First-principles data

Task: estimate the r²SCAN result for In_Zn in Ba3Pd4Zn4 in No. 121 (sublattice concentration 1/12).
Answer: density of states within about 0.4 eV of the Fermi energy 0.517 states/eV per atom

Task: estimate the PBEsol result for Au3Ag2In in P-6m2.
Answer: density of states within about 0.4 eV of the Fermi energy 0.305 states/eV per atom